Simulation summary

Compound, Space group, Functional, Result
orthorhombic Ca2Ir2Pt, Immm, r2SCAN meta-GGA, number of 5d electrons per iridium atom in filled states 8.2; occupied Ir 5d band centre relative to EF -2.86 eV; number of 5d electrons per platinum atom in filled states 9.2; occupied Pt 5d band centre relative to EF -3.19 eV
monoclinic Br2F4K2Tc, C2/m, r2SCAN meta-GGA, number of 3p electrons per potassium atom in filled states 6.0; DOS-weighted average of E − E_VBM over occupied K 3p states -12.12 eV; number of 4d electrons per technetium atom in filled states 4.7; DOS-weighted average of E − E_VBM over occupied Tc 4d states -3.13 eV; number of 4p electrons per bromine atom in filled states 5.5; DOS-weighted average of E − E_VBM over occupied Br 4p states -1.83 eV
tetragonal Al2LaPtSi, I4mm, r2SCAN meta-GGA, number of 3p electrons per aluminum atom in filled states 2.0; occupied Al 3p band centre relative to EF -3.68 eV; number of 3p electrons per silicon atom in filled states 2.9; occupied Si 3p band centre relative to EF -3.18 eV
monoclinic Cl6CsHg2Rb, C2/c, r2SCAN+rVV10, number of 5p electrons per cesium atom in filled states 6.0; DOS-weighted average of E − E_VBM over occupied Cs 5p states -6.14 eV; number of 4p electrons per rubidium atom in filled states 6.0; DOS-weighted average of E − E_VBM over occupied Rb 4p states -8.67 eV; number of 5d electrons per mercury atom in filled states 10; DOS-weighted average of E − E_VBM over occupied Hg 5d states -5.00 eV
orthorhombic Sc2SrTe4, Cmcm, r2SCAN+rVV10, number of 3d electrons per scandium atom in filled states 1.7; DOS-weighted average of E − E_VBM over occupied Sc 3d states -2.50 eV; number of 5s electrons per tellurium atom in filled states 1.8; DOS-weighted average of E − E_VBM over occupied Te 5s states -10.85 eV; number of 5p electrons per tellurium atom in filled states 4.9; DOS-weighted average of E − E_VBM over occupied Te 5p states -2.43 eV
orthorhombic B6Ir11Zn6, Pmmm, r2SCAN meta-GGA, number of 5d electrons per iridium atom in filled states 8.1; occupied Ir 5d band centre relative to EF -3.74 eV; number of 3d electrons per zinc atom in filled states 10; occupied Zn 3d band centre relative to EF -7.53 eV; number of 2p electrons per boron atom in filled states 2.6; occupied B 2p band centre relative to EF -5.71 eV
cubic Mg2ScY, Fm-3m, r2SCAN meta-GGA, number of 4d electrons per yttrium atom in filled states 2.7; occupied Y 4d band centre relative to EF -1.09 eV; number of 3d electrons per scandium atom in filled states 1.9; occupied Sc 3d band centre relative to EF -0.84 eV
monoclinic MnNp2Se6Tl2, C2/m, r2SCAN+rVV10, number of 6s electrons per thallium atom in filled states 1.9; DOS-weighted average of E − E_VBM over occupied Tl 6s states -4.47 eV; number of 6p electrons per thallium atom in filled states 0.9; number of 3d electrons per manganese atom in filled states 5.3; DOS-weighted average of E − E_VBM over occupied Mn 3d states -2.93 eV; number of 6d electrons per neptunium atom in filled states 2.3
V2FeCoP2, Pmc21, r2SCAN meta-GGA, number of 3p electrons per phosphorus atom in filled states 3.7; occupied P 3p band centre relative to EF -5.72 eV
YPdPtAl, P-3m1, r2SCAN meta-GGA, number of 3p electrons per aluminum atom in filled states 2.1; occupied Al 3p band centre relative to EF -3.28 eV
rhombohedral Al2Ba2Ir, R-3m, r2SCAN meta-GGA, number of 5p electrons per barium atom in filled states 6.0; occupied Ba 5p band centre relative to EF -14.27 eV; number of 5d electrons per iridium atom in filled states 8.3; occupied Ir 5d band centre relative to EF -2.63 eV; number of 3p electrons per aluminum atom in filled states 2.5; occupied Al 3p band centre relative to EF -2.93 eV
monoclinic PuS6Y3, P2_1/m, r2SCAN meta-GGA, number of 4d electrons per yttrium atom in filled states 1.7; number of 6d electrons per plutonium atom in filled states 2.0; number of 5f electrons per plutonium atom in filled states 5.3; DOS-weighted average of E − E_VBM over occupied Pu 5f states -0.84 eV; number of 3p electrons per sulfur atom in filled states 4.7; DOS-weighted average of E − E_VBM over occupied S 3p states -2.71 eV